Simulation summary

When tetragonal ordered Mg1.5Zn0.5ScAu (P-4m2, no. 115) is calculated with rVV10, the near-Fermi-level density of states (DOS, window half-width ≈ 0.4 eV) is 0.532 states/eV per atom.

We ran DFT (PBEsol) on Fe substituting for Co (next to 6 Co) in TiTa3Co7Cu (P3m1) (1 in 21) and found that its near-Fermi-level density of states (DOS, window half-width ≈ 0.4 eV) is 1.313 states/eV per atom, its spin polarization near E_F is -5.80 %, its net μ_spin per cell is 7 Bohr magnetons and its maximum atom-resolved spin moment is 1.498 Bohr magnetons.

When a neutral Zn-on-Pt antisite (Zn_{Pt}) in tetragonal Pt2CuZn (I4/mmm, no. 139) (32-atom supercell) is calculated with DFT (PBEsol), the near-Fermi-level density of states (DOS, window half-width ≈ 0.4 eV) is 0.380 states/eV per atom.

We ran DFT (PBEsol) on orthorhombic Nb3Mo (Fmmm, no. 69) and found that its near-Fermi-level density of states (DOS, window half-width ≈ 0.4 eV) is 1.051 states/eV per atom.

When the neutral Nb vacancy (Vac_{Nb}) (next to 4 Nb and 4 V) in cubic Nb3V (Fm-3m, no. 225) (32-atom supercell) is calculated with r2SCAN meta-GGA, the near-Fermi-level density of states (DOS, window half-width ≈ 0.4 eV) is 1.347 states/eV per atom.

When a Ta-for-vanadium substitution (Ta_{V}) in hexagonal V2GaC (P63/mmc, no. 194) (25% Ta substitution) is calculated with DFT (PBEsol), the near-Fermi-level density of states (DOS, window half-width ≈ 0.4 eV) is 0.532 states/eV per atom.

When cubic PuIr2 (Fd-3m, no. 227) is calculated with r2SCAN meta-GGA, the near-Fermi-level density of states (DOS, window half-width ≈ 0.4 eV) is 1.555 states/eV per atom, the spin polarization near E_F is 68.76 % and the maximum atom-resolved spin moment is 5.027 Bohr magnetons.

We ran v2-sregTM on a neutral Au vacancy (next to 6 Au, 3 In and 5 Sc) in Sc2Au3In (P-3m1) (36-atom cell) and found that its near-Fermi-level density of states (DOS, window half-width ≈ 0.4 eV) is 0.536 states/eV per atom.

We ran HISS on a Pd-for-Pt substitution (Pd_{Pt}) in tetragonal CaPtGa6 (P4/mmm, no. 123) (site fraction 1/4) and found that its near-Fermi-level density of states (DOS, window half-width ≈ 0.4 eV) is 0.231 states/eV per atom.

When rhombohedral Hf2Cr3Mn (R-3m, no. 166) is calculated with SCAN+rVV10, the near-Fermi-level density of states (DOS, window half-width ≈ 0.4 eV) is 0.748 states/eV per atom.

We ran SCAN+rVV10 on GeSi3C3Sn (P3m1) and found that its near-Fermi-level density of states (DOS, window half-width ≈ 0.4 eV) is 0.117 states/eV per atom.

We ran DFT (PBEsol) on an As-for-P substitution (As_{P}) (6-fold site) in hexagonal HfCr6P4 (P-6m2, no. 187) (site fraction 1/12) (remark: doubtful) and found that its near-Fermi-level density of states (DOS, window half-width ≈ 0.4 eV) is 0.887 states/eV per atom, its spin polarization near E_F is 5.19 %, its net μ_spin per cell is 1.486 Bohr magnetons and its maximum atom-resolved spin moment is 1.075 Bohr magnetons.

We ran DFT-LDA on a neutral Rh vacancy in YZnRhGe2 (I-4m2) (25-atom cell) and found that its near-Fermi-level density of states (DOS, window half-width ≈ 0.4 eV) is 0.398 states/eV per atom.

We ran DFT (PBEsol) on tetragonal Pt5Pd3 (P4/mmm, no. 123) and found that its near-Fermi-level density of states (DOS, window half-width ≈ 0.4 eV) is 1.542 states/eV per atom.

We ran DFT (PBEsol) on Zn substituting for Ag in Ag2GaAl4 (R-3m) (1 in 8) and found that its near-Fermi-level density of states (DOS, window half-width ≈ 0.4 eV) is 0.322 states/eV per atom.

When a neutral interstitial O atom (O_{i}) in tetragonal Zr4N3 (I4/mmm, no. 139) (35-atom supercell) is calculated with r2SCAN meta-GGA, the near-Fermi-level density of states (DOS, window half-width ≈ 0.4 eV) is 0.417 states/eV per atom.

When monoclinic Si6CGe5 (Pm, no. 6) is calculated with DFT-LDA, the near-Fermi-level density of states (DOS, window half-width ≈ 0.4 eV) is 0.076 states/eV per atom.

We ran HISS on tetragonal Ti2Pd9Ge (P4/mmm, no. 123) and found that its near-Fermi-level density of states (DOS, window half-width ≈ 0.4 eV) is 0.179 states/eV per atom.

As measured, MnNi3 (Pm-3m) has an ordered moment of 3.18 μB (powder, for Mn, ordered, W = 0.905, neutron diffraction). We ran DFT-LDA on Cu3Au-type MnNi3 and found that its near-Fermi-level density of states (DOS, window half-width ≈ 0.4 eV) is 1.319 states/eV per atom, its spin polarization near E_F is 21.43 % and its maximum atom-resolved spin moment is 2.947 Bohr magnetons.

We ran r²SCAN+D3(BJ) on the neutral Zr vacancy (V_{Zr}) (site 3 of 3) in monoclinic Zr5C4N (C2/m, no. 12) (30-atom supercell) and found that its near-Fermi-level density of states (DOS, window half-width ≈ 0.4 eV) is 0.259 states/eV per atom.

We ran GFN1-xTB (tight binding) on a N-for-C substitution (N_{C}) (site 1 of 4) in monoclinic Si2C (Cm, no. 8) (site fraction 1/12) and found that its near-Fermi-level density of states (DOS, window half-width ≈ 0.4 eV) is 0.208 states/eV per atom.

When a Mg-for-Ag substitution (Mg_{Ag}) in tetragonal Ag2CuSbSe4 (I-42m, no. 121) (site fraction 1/8) is calculated with r²SCAN+D4+SOC, the near-Fermi-level density of states (DOS, window half-width ≈ 0.4 eV) is 0.282 states/eV per atom.

We ran DFT-LDA on tetragonal TiPt5P (P4/mmm, no. 123) and found that its near-Fermi-level density of states (DOS, window half-width ≈ 0.4 eV) is 0.646 states/eV per atom.

When Ag substituting for Al in Fe3Al (Fm-3m) (25% Ag) is calculated with HSE06 hybrid DFT, the near-Fermi-level density of states (DOS, window half-width ≈ 0.4 eV) is 0.395 states/eV per atom, the spin polarization near E_F is -39.85 %, the net μ_spin per cell is 32.65 Bohr magnetons and the maximum atom-resolved spin moment is 2.987 Bohr magnetons.

When orthorhombic SrZn3 (Pmmn, no. 59) is calculated with AM05, the near-Fermi-level density of states (DOS, window half-width ≈ 0.4 eV) is 0.497 states/eV per atom.

We ran HSE06 hybrid DFT on orthorhombic Sc6CoAg2 (Amm2, no. 38) and found that its near-Fermi-level density of states (DOS, window half-width ≈ 0.4 eV) is 0.980 states/eV per atom.

We ran DFT (PBEsol) on a neutral B vacancy in ScHf2B6 (P-31m) (27-atom cell) (remark: doubtful) and found that its near-Fermi-level density of states (DOS, window half-width ≈ 0.4 eV) is 0.270 states/eV per atom.

We ran r2SCAN meta-GGA on Li substituting for Au (site 2 of 2) in MoPd12Au3 (P4/mmm) (1 in 6) and found that its near-Fermi-level density of states (DOS, window half-width ≈ 0.4 eV) is 0.965 states/eV per atom.

We ran HSE12 on a Ge-for-Si substitution (Ge_{Si}) (site 1 of 3) in orthorhombic NbTi5Si6 (Immm, no. 71) (site fraction 1/12) and found that its near-Fermi-level density of states (DOS, window half-width ≈ 0.4 eV) is 0.362 states/eV per atom.

We ran r2SCAN meta-GGA on a Mo-for-Ti substitution (Mo_{Ti}) (site 5 of 5) in orthorhombic HfTi5NbN7 (Imm2, no. 44) (10% Mo substitution) (remark: doubtful: the cells may differ in a second way, such as a distortion that only some of them made, so their differences needn't come from the stated change) and found that its near-Fermi-level density of states (DOS, window half-width ≈ 0.4 eV) is 0.398 states/eV per atom.

When a neutral Ni-on-Al antisite in RhCoNiAl (I-4m2) (32-atom cell) is calculated with r2SCAN meta-GGA, the near-Fermi-level density of states (DOS, window half-width ≈ 0.4 eV) is 0.772 states/eV per atom, the spin polarization near E_F is -59.67 % and the maximum atom-resolved spin moment is 1.921 Bohr magnetons.

We ran vdW-DF-C09 on a neutral interstitial H atom (H_{i}) in tetragonal Au14ZnIn (P4/mmm, no. 123) (32-atom supercell) and found that its near-Fermi-level density of states (DOS, window half-width ≈ 0.4 eV) is 0.296 states/eV per atom.